Relaxed structures from a DFT study of interstitial C in Mg3CdTe4 (P-43m)

They can include metastable forms and reference structures, such as a clean host or a free molecule. Learned potentials proposed many of the starting structures, and made any amorphous part.

A periodic cell (CCd6Mg18Te24, charge +2), relaxed in r2SCAN+rVV10 with forces of up to 0.17 eV/Å left:
49
Lattice="6.4584 -6.4584 6.4584 6.4584 -6.4584 -6.4584 6.4584 12.9167 0" pbc="T T T"
Cd 12.904 6.434 -6.424
Te 11.285 4.865 -4.772
Te 8.243 -4.661 -4.709
Te 11.119 -1.773 -4.717
Mg 9.693 -6.609 -3.283
Mg 6.279 -3.241 -3.262
Mg 9.682 0.166 -3.266
C 9.675 -3.215 -3.245
Mg 12.913 3.231 -3.23
Mg 9.624 6.454 -3.196
Te 11.067 -4.593 -1.876
Te 8.262 -1.813 -1.847
Te 4.871 1.57 -1.698
Te 11.322 -11.268 -1.567
Te 1.647 -1.619 -1.569
Te 14.568 -1.595 -1.637
Te 11.294 1.656 -1.63
Te 8.056 4.804 -1.574
Te 14.545 4.81 -1.644
Te 11.262 8.048 -1.62
Mg 3.237 3.223 -0.189
Mg 16.19 -3.142 -0.021
Cd 12.932 0.031 -0.004
Mg 16.085 3.19 -0.014
Mg 9.741 3.265 -0.001
Cd 12.91 6.419 -0.002
Cd 6.483 6.473 0.035
Mg 9.649 9.608 -0.01
Cd 6.411 0.028 0.057
Cd 13.09 -6.614 0.165
Mg 9.676 -3.217 0.151
Te 11.197 -8.059 1.58
Te 8.061 -4.852 1.642
Te 14.529 -4.721 1.583
Te 4.851 -1.717 1.573
Te 11.307 -1.6 1.644
Te 8.155 1.593 1.569
Te 14.525 1.646 1.673
Te 11.306 4.817 1.675
Te 8.085 8.059 1.686
Mg 9.633 -6.468 3.237
Mg 6.441 -3.271 3.227
Mg 12.907 -3.188 3.238
Mg 9.744 0.037 3.227
Mg 6.622 3.248 3.172
Mg 12.915 3.231 3.295
Mg 9.747 6.47 3.259
Te 8.069 -1.591 4.734
Te 11.278 1.618 4.897

A periodic cell (CCd6Mg18Te24, charge +2), relaxed in r2SCAN+rVV10:
49
Lattice="6.4584 -6.4584 6.4584 6.4584 -6.4584 -6.4584 6.4584 12.9167 0" pbc="T T T"
C 8.083 -4.324 -4.818
Te 11.224 -1.604 -4.807
Te 11.264 4.904 -4.798
Te 8.178 -6.225 -4.743
Te 8.09 1.745 -4.684
Mg 6.669 -3.181 -3.471
Mg 12.936 3.205 -3.278
Mg 9.727 0.073 -3.18
Mg 9.653 6.564 -3.186
Mg 10.499 -6.991 -2.461
Te 11.125 -11.078 -1.783
Te 4.931 -4.683 -1.786
Te 8.055 -7.99 -1.653
Te 8.065 -1.579 -1.679
Te 11.36 -4.628 -1.566
Te 14.562 -1.541 -1.631
Te 11.309 1.732 -1.618
Te 8.091 4.89 -1.625
Te 4.664 1.771 -1.531
Mg 3.266 -3.254 -0.073
Cd 6.481 0.169 -0.113
Cd 6.352 6.459 -0.065
Cd 6.377 -6.306 -0.003
Mg 16.063 -3.191 0.031
Mg 9.648 -3.093 0.021
Cd 12.873 0.033 -0.002
Mg 9.686 3.301 0.013
Cd 12.983 -6.272 0.092
Mg 16.065 3.267 0.093
Mg 2.99 3.256 0.227
Te 8.041 8.144 1.502
Te 11.303 -8.032 1.573
Te 8.129 -4.795 1.595
Te 4.847 -1.553 1.564
Te 8.106 1.664 1.623
Te 11.291 4.923 1.629
Te 11.251 -1.557 1.668
Te 14.495 1.672 1.657
Mg 9.58 6.524 3.12
Mg 9.751 -6.378 3.217
Mg 6.556 -3.2 3.172
Mg 6.519 3.327 3.167
Mg 12.856 3.257 3.215
Mg 12.828 -3.14 3.312
Mg 9.65 0.036 3.274
Te 8.108 -8.032 4.794
Te 11.213 1.722 4.842
Te 8.007 -1.584 4.893
Cd 12.338 6.172 5.883

A periodic cell (CCd6Mg18Te24, charge -2), relaxed in r2SCAN+rVV10 with forces of up to 0.18 eV/Å left:
49
Lattice="6.4584 -6.4584 6.4584 6.4584 -6.4584 -6.4584 6.4584 12.9167 0" pbc="T T T"
Te 11.374 -1.497 -4.775
Te 11.042 4.833 -4.768
Te 8.064 1.597 -4.734
C 8.635 -4.404 -4.336
Mg 6.978 -3.515 -3.447
Mg 12.944 3.443 -3.263
Mg 9.583 -5.909 -3.227
Mg 12.884 -3.232 -3.23
Mg 6.454 3.253 -3.176
Mg 9.735 0.028 -3.141
Mg 9.694 6.682 -3.145
Te 17.508 1.769 -1.767
Te 8.119 -7.874 -1.669
Te 14.54 -1.6 -1.685
Te 4.869 -4.562 -1.625
Te 8.137 -1.623 -1.593
Te 11.318 1.775 -1.642
Te 8.068 4.954 -1.64
Te 4.828 1.749 -1.538
Te 11.429 -4.774 -1.446
Cd 12.865 -0.005 -0.068
Mg 9.646 -9.498 0.018
Cd 6.416 -6.3 -0.048
Mg 16 -3.241 0.042
Cd 6.43 -0.012 -0.013
Mg 9.618 3.293 -0.021
Cd 6.426 6.606 -0.022
Cd 12.923 -6.592 0.103
Mg 9.706 -3.201 0.058
Mg 3.208 -2.782 0.056
Te 1.817 0.471 0.624
Mg 3.109 3.084 0.554
Te 14.524 1.634 1.51
Te 8.057 8.313 1.527
Te 8.104 1.641 1.646
Te 11.185 4.943 1.557
Te 8.142 -4.838 1.698
Te 11.282 -1.572 1.688
Te 11.366 -8.199 1.782
Te 4.934 -1.494 1.858
Mg 12.718 3.112 2.989
Mg 9.529 6.572 3.106
Mg 6.541 -3.216 3.304
Mg 9.575 -0.067 3.315
Mg 9.713 -6.472 3.377
Te 14.395 4.598 4.499
Te 11.152 1.681 4.804
Te 8.181 -1.764 5.026
Cd 12.379 6.187 6.047

A periodic cell (CCd6Mg18Te24, charge +1, atomic moments summing to 0.6 μB), relaxed in r2SCAN+rVV10:
49
Lattice="6.4584 -6.4584 6.4584 6.4584 -6.4584 -6.4584 6.4584 12.9167 0" pbc="T T T"
Te 8.281 -5.714 -5.035
C 8.088 -3.763 -4.834
Te 11.289 -1.514 -4.782
Te 11.237 4.771 -4.78
Te 8.011 1.665 -4.746
Mg 6.656 -3.037 -3.349
Mg 12.967 3.181 -3.26
Mg 9.686 0.089 -3.178
Mg 9.706 6.499 -3.189
Mg 6.374 3.26 -3.145
Mg 10.04 -6.795 -2.804
Te 4.976 -4.739 -1.788
Te 11.231 -11.215 -1.669
Te 11.256 -4.672 -1.622
Te 14.556 -1.605 -1.622
Te 8.078 -1.49 -1.56
Te 11.303 1.702 -1.609
Te 14.513 4.754 -1.552
Te 8.096 4.851 -1.641
Te 4.653 1.794 -1.491
Mg 3.309 -3.288 -0.077
Cd 6.432 -6.391 -0.026
Cd 12.853 -6.349 0.013
Mg 16.051 -3.263 0.036
Mg 9.631 -3.126 0.045
Cd 12.884 -0.004 -0.006
Cd 6.399 0.163 0.005
Mg 9.691 3.291 0.01
Cd 6.449 6.496 -0.05
Mg 16.121 3.205 0.112
Mg 3.039 3.509 0.131
Te 11.252 -8.022 1.636
Te 8.108 -4.821 1.622
Te 4.848 -1.64 1.592
Te 8.093 1.708 1.638
Te 11.289 4.886 1.633
Te 8.129 8.112 1.565
Te 11.265 -1.597 1.669
Te 14.535 1.581 1.658
Mg 6.504 -3.232 3.201
Mg 9.674 0.062 3.22
Mg 12.878 3.196 3.162
Mg 6.473 3.31 3.2
Mg 9.647 6.478 3.203
Mg 9.713 -6.367 3.272
Te 14.599 4.747 4.724
Te 7.985 -1.505 4.779
Te 11.244 1.691 4.834
Cd 12.503 6.037 6.02

A periodic cell (CCd6Mg18Te24, charge +3, atomic moments summing to 0.5 μB), relaxed in r2SCAN+rVV10 with forces of up to 0.12 eV/Å left:
49
Lattice="6.4584 -6.4584 6.4584 6.4584 -6.4584 -6.4584 6.4584 12.9167 0" pbc="T T T"
Te 11.275 4.837 -4.743
Te 8.35 -4.57 -4.634
Te 11.028 -1.869 -4.639
Mg 9.679 -6.664 -3.253
Mg 6.224 -3.29 -3.251
C 9.686 -3.223 -3.298
Mg 9.695 0.22 -3.254
Mg 12.917 3.232 -3.2
Mg 9.619 6.448 -3.202
Te 11.024 -4.534 -1.974
Te 8.344 -1.911 -1.977
Te 4.865 1.564 -1.729
Te 11.31 -11.228 -1.586
Te 1.665 -1.66 -1.592
Te 14.607 -1.56 -1.604
Te 11.306 1.664 -1.608
Te 8.069 4.765 -1.595
Te 14.534 4.8 -1.611
Te 11.233 8.02 -1.596
Mg 3.236 3.231 -0.268
Cd 6.683 6.671 -0.172
Mg 16.17 -3.157 0.01
Cd 12.925 0.021 0
Mg 16.057 3.168 0.006
Mg 9.775 3.29 0.006
Cd 12.913 6.428 0.004
Mg 9.667 9.616 0.008
Mg 9.683 -3.223 0.149
Cd 13.19 -6.769 0.312
Cd 6.203 0.284 0.309
Te 11.169 -8.098 1.601
Te 8.076 -4.856 1.632
Te 14.512 -4.727 1.589
Te 4.854 -1.731 1.598
Te 11.297 -1.601 1.636
Te 8.2 1.644 1.604
Te 14.517 1.619 1.678
Te 11.316 4.837 1.681
Te 8.101 8.088 1.714
Mg 9.619 -6.476 3.227
Mg 6.48 -3.282 3.219
Mg 12.89 -3.182 3.219
Mg 9.756 0.027 3.226
Mg 6.686 3.298 3.205
Mg 12.914 3.224 3.253
Mg 9.758 6.477 3.253
Te 8.059 -1.574 4.72
Te 11.256 1.65 4.878
Cd 12.697 6.226 6.276

A periodic cell (CCd12Mg36Te48, charge +2), relaxed in r2SCAN+rVV10:
97
Lattice="6.4584 12.9167 6.4584 6.4584 6.4584 -12.9167 -6.4584 12.9167 -6.4584" pbc="T T T"
Te 1.792 21.29 -17.487
Te 1.611 17.794 -14.606
Te 4.788 14.588 -14.545
Mg 3.194 16.195 -12.935
Cd 0.02 19.352 -12.884
Mg 3.429 22.44 -12.894
Cd 6.352 6.581 -12.809
Te 4.546 11.529 -11.534
Te 4.819 24.234 -11.361
Te 1.506 14.666 -11.348
Te -1.693 17.77 -11.289
Te 4.838 17.757 -11.32
Te 1.642 21.037 -11.33
Mg 6.425 22.599 -9.761
Mg 5.241 9.708 -9.703
C 7.336 9.706 -9.706
Mg -3.256 12.942 -9.675
Mg 3.061 13.061 -9.745
Mg -0.06 16.221 -9.679
Mg 6.478 16.188 -9.725
Mg 3.246 19.393 -9.725
Mg 0.024 22.612 -9.687
Mg 3.206 25.822 -9.733
Mg 6.437 29.065 -9.712
Te 8.263 11.041 -8.395
Te 4.834 14.536 -8.2
Te 7.96 24.275 -8.184
Te 4.756 27.507 -8.153
Te 1.647 11.301 -8.124
Te -1.633 14.553 -8.082
Te 1.67 17.755 -8.13
Te 8.106 17.757 -8.119
Te 4.814 21.033 -8.125
Te 11.271 21.091 -8.062
Te 1.648 24.204 -8.109
Te 4.512 7.868 -7.908
Cd 6.384 12.813 -6.615
Mg 9.504 22.652 -6.591
Mg -3.235 9.717 -6.451
Cd 0.051 12.952 -6.462
Mg 9.681 16.149 -6.501
Mg 3.287 16.159 -6.518
Mg -3.016 16.335 -6.525
Cd 6.454 19.396 -6.509
Cd 0.155 19.489 -6.497
Mg 3.253 22.634 -6.468
Cd 6.364 25.885 -6.491
Mg 3.06 9.682 -6.364
Te 8.076 14.425 -4.999
Te 4.846 11.217 -4.894
Te -1.61 11.322 -4.858
Te 1.738 14.542 -4.873
Te 4.856 17.739 -4.87
Te 1.52 8.055 -4.769
Te -1.419 17.776 -4.844
Te 11.238 17.763 -4.803
Te 8.069 21.038 -4.846
Te 1.696 21.085 -4.767
Te 4.802 24.24 -4.812
Mg 6.432 16.015 -3.352
Mg -2.979 19.484 -3.402
Mg 3.275 12.879 -3.266
Mg 3.301 19.386 -3.252
Mg 0.017 3.241 -3.237
Mg -3.231 6.469 -3.231
Mg 3.214 6.49 -3.22
Mg -0.036 9.715 -3.2
Mg 0.181 16.154 -3.243
Mg 9.484 19.259 -3.247
Mg 6.436 22.636 -3.243
Mg 0.066 22.688 -3.158
Mg -3.028 12.865 -3.084
Te 1.699 11.241 -1.658
Te 4.832 14.503 -1.661
Te 7.949 17.625 -1.662
Te 1.646 4.819 -1.605
Te 4.854 8.093 -1.644
Te -1.425 14.539 -1.646
Te 1.735 17.76 -1.626
Te -1.574 21.025 -1.617
Te 4.822 21.057 -1.633
Te 1.612 24.351 -1.488
Cd 0.064 6.553 -0.06
Mg 3.298 9.695 0.008
Cd 0.15 12.858 0.046
Cd 6.482 12.918 -0.005
Mg 3.292 16.125 -0.002
Mg 9.65 16.161 -0.021
Cd 0.09 19.379 -0.013
Cd 6.408 19.353 -0.029
Te 1.674 8.099 1.645
Te 8.092 14.564 1.638
Te 1.652 21.04 1.643
Te 4.875 11.284 1.657
Te 1.697 14.56 1.658
Te 4.821 17.74 1.662
Mg 3.285 12.916 3.245

A periodic cell (CCd12Mg36Te48, charge +4), relaxed in r2SCAN+rVV10:
97
Lattice="6.4584 12.9167 6.4584 6.4584 6.4584 -12.9167 -6.4584 12.9167 -6.4584" pbc="T T T"
Te 1.96 21.318 -17.385
Mg 3.255 19.083 -16.115
C 3.243 22.604 -16.108
Te 4.53 21.32 -14.827
Te 1.964 23.892 -14.826
Te 1.586 17.682 -14.509
Mg 3.212 16.066 -12.947
Cd -0.026 19.334 -12.888
Mg 3.228 22.585 -12.585
Te 4.807 11.316 -11.322
Te 1.632 14.532 -11.289
Te -1.651 17.706 -11.287
Te 4.774 17.731 -11.323
Te 1.577 20.932 -11.202
Te 4.875 24.248 -11.233
Mg 6.186 9.694 -9.652
Mg 3.174 12.875 -9.715
Mg 9.688 13.221 -9.665
Mg -0.024 16.107 -9.747
Mg 6.479 16.21 -9.694
Mg 6.465 28.993 -9.687
Mg 3.257 19.351 -9.65
Mg 0 22.613 -9.649
Mg 6.437 22.608 -9.619
Mg 3.234 25.791 -9.607
Te 4.81 14.561 -8.195
Te 1.632 11.257 -8.108
Te -1.596 14.5 -8.122
Te 1.63 17.664 -8.115
Te 8.116 17.798 -8.127
Te 4.801 20.998 -8.074
Te 1.624 24.163 -8.056
Te 8.089 24.193 -8.083
Te 4.813 27.467 -8.09
Te 4.784 8.028 -8.049
Cd 0.391 19.761 -6.837
Mg -3.221 16.136 -6.7
Mg 3.164 9.646 -6.484
Cd 0.026 12.881 -6.488
Mg 3.279 16.157 -6.469
Mg 9.675 16.217 -6.463
Cd 6.471 19.388 -6.47
Cd 6.447 25.831 -6.473
Mg 3.256 22.616 -6.422
Mg 9.628 22.614 -6.425
Cd 6.115 13.303 -6.123
Te -1.588 11.234 -4.869
Te 4.841 11.201 -4.875
Te 1.717 14.479 -4.892
Te 4.881 17.707 -4.853
Te 1.629 8.067 -4.825
Te 8.18 14.54 -4.818
Te 11.285 17.745 -4.761
Te 1.668 21 -4.75
Te 8.082 20.999 -4.82
Te 4.842 24.199 -4.821
Te -1.937 17.429 -4.473
Mg 3.209 6.411 -3.285
Mg -0.029 9.605 -3.252
Mg 0.014 22.669 -3.257
Mg 3.245 25.843 -3.289
Mg 3.295 12.883 -3.25
Mg 0.31 16.11 -3.232
Mg 6.509 16.151 -3.224
Mg 3.326 19.328 -3.237
Mg 9.626 19.374 -3.219
Mg 6.45 22.59 -3.239
Te 1.601 4.848 -1.658
Te -1.65 8.057 -1.656
Te 4.754 8.086 -1.659
Te 1.646 11.249 -1.725
Te 4.856 14.53 -1.686
Te 8.094 17.732 -1.623
Te 1.691 17.78 -1.61
Te 4.83 21.008 -1.645
Te -1.574 21.103 -1.587
Te 1.707 24.2 -1.635
Mg 3.321 16.151 -0.053
Cd -0.008 6.481 -0.022
Mg 3.266 9.739 0.004
Cd 6.469 12.934 -0.012
Mg 9.677 16.13 -0.01
Cd 0.022 19.393 0
Cd 6.45 19.372 -0.018
Mg 3.237 22.537 0.013
Cd 0.386 12.572 0.327
Te 1.603 8.159 1.579
Te 4.82 11.339 1.64
Te 8.096 14.543 1.622
Te 1.633 14.652 1.604
Te 4.834 17.737 1.618
Te 1.65 20.988 1.646
Mg 3.232 13.001 3.207
Mg 6.487 16.159 3.162
Mg 3.222 19.323 3.218
Te 4.816 14.65 4.813
Cd 6.079 12.561 6.068

A periodic cell (CCd12Mg36Te48, atomic moments summing to 1 μB), relaxed in r2SCAN+rVV10:
97
Lattice="6.4584 12.9167 6.4584 6.4584 6.4584 -12.9167 -6.4584 12.9167 -6.4584" pbc="T T T"
C 1.589 22.245 -17.722
Mg 3.239 25.84 -16.13
Te 1.605 17.661 -14.465
Te 4.823 21.023 -14.546
Mg 3.217 9.682 -12.902
Cd 0.011 12.908 -12.913
Cd 6.441 12.93 -12.929
Mg -3.22 16.144 -12.926
Cd -0.022 19.439 -12.947
Cd 6.458 19.386 -12.903
Mg 3.206 22.612 -12.907
Mg 3.217 16.092 -12.841
Te 4.745 11.357 -11.311
Te 8.087 14.543 -11.273
Te -1.619 17.747 -11.311
Te 4.82 17.75 -11.272
Te 1.626 21.019 -11.27
Te 4.828 24.195 -11.292
Te 8.094 27.446 -11.279
Te 1.573 14.554 -11.224
Mg 6.595 9.912 -9.828
Mg 3.268 6.495 -9.682
Mg -0.002 9.682 -9.678
Mg 3.181 12.93 -9.655
Mg 6.452 16.148 -9.69
Mg 3.218 19.377 -9.682
Mg 6.459 22.613 -9.689
Mg 3.235 25.82 -9.688
Mg 6.463 29.032 -9.688
Mg -3.211 12.951 -9.646
Mg -0.085 16.137 -9.63
Te 4.951 8.182 -8.235
Te 1.596 11.293 -8.07
Te 4.807 14.571 -8.095
Te 1.62 17.732 -8.108
Te 8.079 17.744 -8.094
Te 4.82 21.024 -8.102
Te 1.637 24.2 -8.091
Te 8.1 24.194 -8.096
Te 4.823 27.449 -8.094
Te 8.112 11.367 -8.015
Te -1.778 14.651 -7.966
Cd 0.007 6.453 -6.458
Mg 3.288 9.686 -6.55
Cd -0.061 12.971 -6.469
Mg 9.613 16.092 -6.459
Mg 3.211 16.156 -6.457
Cd 0.013 19.4 -6.497
Cd 6.441 19.383 -6.461
Mg 3.251 22.634 -6.452
Cd 6.414 12.954 -6.427
Mg -3.407 16.349 -6.284
Te 1.715 8.079 -4.892
Te -4.724 13.749 -4.928
Te 1.678 20.986 -4.86
Te -1.535 11.16 -4.845
Te 4.803 11.275 -4.829
Te 1.627 14.549 -4.824
Te 8.065 14.54 -4.777
Te 4.825 17.734 -4.826
Te 11.202 17.652 -4.808
Te -1.573 17.808 -4.799
Te 8.086 20.999 -4.818
Te 4.828 24.216 -4.798
Mg 3.266 6.466 -3.259
Mg -0.005 22.537 -3.314
Mg 0.033 3.228 -3.247
Mg -3.208 6.452 -3.219
Mg 0.098 9.605 -3.238
Mg 6.452 9.705 -3.231
Mg 3.218 12.912 -3.232
Mg 0.007 16.152 -3.239
Mg 6.461 16.173 -3.204
Mg 3.231 19.356 -3.228
Mg -3.003 12.619 -3.019
Te 1.611 4.892 -1.693
Te 1.656 24.088 -1.733
Te -1.642 8.121 -1.642
Te 4.815 8.119 -1.638
Te 1.63 11.287 -1.627
Te 4.816 14.558 -1.639
Te 1.63 17.738 -1.626
Te 8.123 17.763 -1.64
Te -1.637 21.041 -1.636
Te 4.823 20.983 -1.64
Mg 3.21 9.689 0.009
Cd 6.456 12.922 -0.012
Mg 3.234 16.151 0.001
Cd -0.018 19.384 -0.02
Mg 3.227 22.563 0.001
Te 4.821 11.284 1.622
Te 8.11 14.538 1.624
Te 1.639 14.556 1.639
Te 4.836 17.735 1.634
Mg 3.216 12.906 3.217
Te 4.812 14.568 4.794
Cd 6.229 12.629 6.209

A periodic cell (CCd12Mg36Te48, charge -2), relaxed in r2SCAN+rVV10:
97
Lattice="6.4584 12.9167 6.4584 6.4584 6.4584 -12.9167 -6.4584 12.9167 -6.4584" pbc="T T T"
Te 1.63 21.151 -17.61
Mg 3.105 19.358 -16.105
Te 4.76 21.028 -14.582
Te 4.741 14.615 -14.523
Te 1.534 17.746 -14.493
Cd 6.436 13.048 -12.884
Mg 3.157 16.173 -12.854
Cd 6.378 19.396 -12.941
Mg 3.194 22.656 -12.925
Cd 0.028 19.411 -12.743
Mg 4.438 9.189 -12.436
C 5.877 8.057 -11.295
Te 8.008 21.024 -11.327
Te 4.872 24.169 -11.259
Te 4.766 11.638 -11.154
Te 1.537 14.611 -11.237
Te -1.669 17.739 -11.211
Te 4.811 17.748 -11.247
Te 1.743 21.026 -11.173
Mg 4.463 6.902 -10.143
Mg 0.233 9.617 -9.712
Mg 6.107 9.609 -9.747
Mg 9.629 12.837 -9.667
Mg 3.282 25.813 -9.663
Mg 6.51 28.898 -9.651
Mg -3.198 12.86 -9.632
Mg 3.123 13.097 -9.551
Mg 6.445 16.15 -9.647
Mg -0.024 16.203 -9.605
Mg 3.34 19.412 -9.56
Mg 0.036 22.603 -9.637
Mg 6.579 22.687 -9.567
Mg 9.679 25.726 -9.605
Te 7.977 11.214 -8.127
Te 8.123 17.706 -8.074
Te 1.625 11.339 -7.995
Te -1.672 14.584 -8.044
Te 4.822 14.627 -7.979
Te 1.664 17.785 -8.019
Te 4.98 21.008 -7.975
Te 1.704 24.162 -8.038
Te 4.881 27.371 -8.011
Te 8.325 24.034 -7.919
Te 4.788 8.194 -7.699
Mg -3.21 9.722 -6.471
Mg 9.603 15.944 -6.486
Mg -3.341 16.186 -6.481
Cd 6.594 25.684 -6.489
Cd 6.434 12.848 -6.447
Cd -0.025 12.989 -6.395
Cd 0.014 19.422 -6.38
Cd 12.52 19.374 -6.438
Mg 3.329 22.593 -6.386
Mg 3.296 16.262 -6.338
Cd 6.759 19.481 -6.308
Mg 3.114 9.761 -6.245
Te -1.677 11.342 -4.784
Te 8.028 14.457 -4.757
Te 1.662 14.608 -4.776
Te 11.247 17.311 -4.828
Te -1.659 17.724 -4.842
Te 4.972 17.826 -4.766
Te 1.672 21.038 -4.75
Te 1.516 8.085 -4.735
Te 4.814 11.312 -4.691
Te 8.499 21.03 -4.749
Te 4.933 24.152 -4.735
Mg 3.174 6.466 -3.206
Mg -0.075 9.727 -3.182
Mg -0.016 16.177 -3.204
Mg 3.314 19.399 -3.184
Mg 3.244 12.987 -3.143
Mg 6.603 16.23 -3.114
Mg 0.031 22.645 -3.147
Te 8.328 17.881 -1.757
Te -1.624 20.93 -1.679
Te 1.52 4.859 -1.626
Te 4.827 8.074 -1.629
Te 1.614 11.309 -1.615
Te 4.89 14.598 -1.589
Te 1.669 17.746 -1.636
Te 4.909 21.074 -1.639
Te 1.568 24.297 -1.507
Mg 9.699 16.197 -0.08
Cd 6.57 19.298 -0.125
Mg 3.244 9.692 -0.02
Cd 6.526 12.926 0.026
Mg 3.249 16.146 0.04
Cd 0.028 19.377 0.027
Te 4.871 11.239 1.597
Te 8.224 14.537 1.616
Te 4.865 17.793 1.58
Te 1.744 20.951 1.642
Te 1.679 8.145 1.673
Mg 3.126 12.83 3.072
Mg 6.498 16.139 3.091
Te 4.768 14.513 4.417

A periodic cell (CCd12Mg36Te48, charge +1, atomic moments summing to 0.5 μB), relaxed in r2SCAN+rVV10:
97
Lattice="6.4584 12.9167 6.4584 6.4584 6.4584 -12.9167 -6.4584 12.9167 -6.4584" pbc="T T T"
Te 1.92 23.97 -14.815
Te 1.595 17.762 -14.567
Te 4.766 14.558 -14.534
Mg 3.187 16.169 -12.91
Cd -0.02 19.372 -12.912
Mg 3.368 22.451 -12.909
Cd 6.461 6.671 -12.699
Te 4.49 11.484 -11.496
Te 1.495 14.643 -11.32
Te 4.85 17.724 -11.302
Te -1.709 17.768 -11.291
Te 1.63 20.999 -11.319
Te 4.801 24.205 -11.338
Te 8.076 27.489 -11.28
Mg 6.407 22.578 -9.755
Mg 5.36 9.691 -9.691
C 7.412 9.689 -9.693
Mg -3.268 12.936 -9.666
Mg 3.044 13.03 -9.716
Mg 6.472 16.132 -9.706
Mg -0.077 16.217 -9.676
Mg 3.235 19.356 -9.726
Mg 0.003 22.595 -9.711
Mg 3.193 25.814 -9.731
Mg 9.657 25.836 -9.694
Mg 6.422 29.071 -9.7
Te 4.84 14.481 -8.166
Te 7.946 24.25 -8.181
Te 1.594 11.282 -8.107
Te -1.651 14.562 -8.086
Te 1.673 17.724 -8.117
Te 8.094 17.728 -8.102
Te 4.788 21.01 -8.125
Te 1.618 24.195 -8.114
Te 4.741 27.499 -8.144
Te 11.284 21.058 -8.017
Te 4.461 7.875 -7.927
Cd 6.495 12.718 -6.696
Mg 9.485 22.622 -6.579
Cd -0.006 12.936 -6.457
Mg 3.264 16.097 -6.501
Mg 9.694 16.143 -6.473
Mg -3.093 16.295 -6.503
Cd 6.417 19.359 -6.511
Cd 0.141 19.46 -6.494
Mg 3.229 22.625 -6.473
Cd 6.361 25.876 -6.487
Mg 3.049 9.678 -6.363
Te 8.062 14.415 -4.995
Te 4.862 11.225 -4.93
Te 4.819 17.708 -4.863
Te -1.452 17.778 -4.868
Te 8.026 21.007 -4.851
Te 1.507 8.05 -4.767
Te -1.635 11.29 -4.837
Te 1.685 14.517 -4.847
Te 11.258 17.786 -4.81
Te 1.677 21.079 -4.766
Te 4.782 24.232 -4.816
Te -4.549 14.793 -4.587
Mg -3.041 19.44 -3.364
Mg 3.268 12.851 -3.284
Mg 6.409 15.992 -3.346
Mg 9.471 19.245 -3.257
Mg -0.013 3.237 -3.216
Mg 3.196 6.484 -3.215
Mg -0.057 9.694 -3.186
Mg 0.097 16.132 -3.237
Mg 3.253 19.355 -3.249
Mg 6.406 22.611 -3.245
Mg -3.097 12.859 -3.101
Mg 0.057 22.689 -3.141
Te 1.695 11.223 -1.659
Te 4.801 14.484 -1.657
Te 7.933 17.611 -1.666
Te 1.618 4.83 -1.612
Te 4.851 8.084 -1.646
Te -1.455 14.493 -1.613
Te 1.682 17.733 -1.623
Te -1.59 21.025 -1.624
Te 4.788 21.026 -1.637
Te 1.594 24.361 -1.476
Cd 0.007 6.497 -0.017
Mg 3.284 9.674 0.012
Cd 6.461 12.908 0.005
Mg 3.256 16.11 -0.001
Mg 9.632 16.154 -0.011
Cd 6.395 19.344 -0.028
Cd 0.041 19.363 -0.005
Mg 3.201 22.625 0.003
Cd 0.143 12.844 0.051
Te 1.66 8.079 1.628
Te 8.066 14.559 1.647
Te 4.856 11.273 1.667
Te 1.694 14.536 1.681
Te 4.796 17.726 1.655
Mg 3.287 12.902 3.285
